Simulation summary

GIPAW in r²SCAN-L, on the structure from r²SCAN predicts that NaY2Al3Hf2O12 (space group No. 142) (element: Al) has an average ²⁷Al chemical shift of 63 ppm and a largest ²⁷Al chemical shielding span (σ_33 − σ_11) of 11 ppm.